Simulation summary

amorphous In-Ga-Zn oxide (In:Ga:Zn = 1:2:1), Ga atom (neighbours O at 1.85, 1.96 and 1.99 Å; H at 1.55 Å; nearest metal Zn at 3.15 Å; 1.55 Å from the defect) at an O vacancy holding one H (charge +1; as H on metal; the missing O was bonded to 3 Ga; nearest metals Ga at 1.7 Å, Ga at 2.7 Å, Zn at 3.2 Å, Ga at 3.3 Å and Zn at 3.5 Å)
functional: r²SCAN ΔSCF
remark: not checked against measurements; a learned potential made the glass; without the cell's charged background, about 0.2 eV higher per unit of positive charge
ΔBE(Ga 2p) relative to the Ga mean in the defect-free film: 0.19 eV

a-In-Ga-O (cation ratio In:Ga = 1:5), Ga atom (with a share of the trapped electrons; neighbours O at 1.86, 1.88 and 1.89 Å; nearest metal Ga at 2.56 Å; 1.65 Å from the defect) at an O vacancy (charge 0; the missing O was bonded to 4 Ga; nearest metals Ga at 1.3 Å, Ga at 1.6 Å, Ga at 2.3 Å, Ga at 2.3 Å and Ga at 3.4 Å)
functional: r²SCAN ΔSCF
remark: not checked against measurements; a learned potential made the glass
ΔBE(Ga 2p) relative to the Ga mean in the defect-free film: -0.50 eV

monoclinic gallium oxide, N incorporated on the O sublattice, charge -1, on the O site with 4 Ga at 1.87 to 2.07 Å, atom: Ga with 1 N at 1.85 Å and 3 O at 1.87 Å, 1.8 Å from the defect
functional: HSE06 ΔSCF on r²SCAN geometries
remark: such values missed their lab check, which had only other elements
Ga 2p binding energy shift with respect to the corresponding site in the pristine bulk: -0.93 eV
Ga 2p core-level binding energy shift relative to the average over Ga sites in the perfect crystal: -0.89 eV

amorphous In-Ga-Zn oxide (In:Ga:Zn = 5:1:6), Ga atom (with a share of the trapped electrons; neighbours O at 1.82, 1.86 and 1.91 Å; nearest metal In at 2.71 Å; 1.48 Å from the defect) at an O vacancy (charge 0; the missing O was bonded to 1 In, 1 Ga and 2 Zn; nearest metals Ga at 1.5 Å, In at 2.0 Å, Zn at 2.1 Å, Zn at 2.8 Å and Zn at 2.9 Å)
functional: r²SCAN ΔSCF
remark: not checked against measurements; a learned potential made the glass
ΔBE(Ga 2p) relative to the Ga mean in the defect-free film: -0.55 eV

a-InGaZnO (In:Ga:Zn = 1:4:1), Ga atom (neighbours O at 1.83, 1.86 and 1.92 Å; H at 1.55 Å; nearest metal Zn at 2.95 Å; 1.55 Å from the defect) at interstitial H (charge -1; as H on metal; nearest metals Ga at 1.6 Å, Ga at 2.9 Å, Ga at 3.1 Å, In at 3.2 Å and In at 3.2 Å)
functional: LAK ΔSCF on r²SCAN geometries
remark: not checked against measurements; a learned potential made the glass; usually not the lowest form at this charge; includes a lasting rearrangement of the glass; without the cell's charged background, about 0.2 eV higher per unit of positive charge
ΔBE(Ga 2p) relative to the Ga mean in the defect-free film: -0.43 eV

amorphous Ga-Zn oxide (Ga:Zn = 1:5), Ga atom (neighbours O at 1.78, 1.81 and 1.89 Å; H at 1.66 Å; nearest metal Zn at 2.82 Å; 1.66 Å from the defect) at an O vacancy holding two H (charge 0; as two H on metals; the missing O was bonded to 2 Ga and 1 Zn; nearest metals Ga at 1.7 Å, Zn at 1.9 Å, Ga at 2.9 Å, Zn at 3.4 Å and Zn at 3.6 Å)
functional: r²SCAN ΔSCF
remark: not checked against measurements; a learned potential made the glass; includes a lasting rearrangement of the glass
ΔBE(Ga 2p) relative to the Ga mean in the defect-free film: -0.11 eV

wurtzite gallium nitride, Ru incorporated on the Ga sublattice, charge +1, atom: Ga with 4 N at 1.93 to 1.98 Å, 3.2 Å from the defect
functional: HSE06 ΔSCF on r²SCAN geometries
remark: such values missed their lab check, which had only other elements
Ga 2p core-level shift relative to the perfect crystal: 0.42 eV

a-InGaZnO4 (cooling rate 270 K/ps), Ga atom (neighbours O at 1.87, 1.87 and 1.87 Å; H at 1.53 Å; nearest metal Zn at 3.02 Å; 1.53 Å from the defect) at an O vacancy holding one H (charge +1; as H on metal; the missing O was bonded to 1 In and 3 Zn; nearest metals Zn at 1.9 Å, Zn at 2.3 Å, In at 2.6 Å, Zn at 2.9 Å and Ga at 3.2 Å)
functional: LAK ΔSCF on r²SCAN geometries
remark: not checked against measurements; a learned potential made the glass; includes a lasting rearrangement of the glass; without the cell's charged background, about 0.2 eV higher per unit of positive charge
ΔBE(Ga 2p) relative to the Ga mean in the defect-free film: -0.79 eV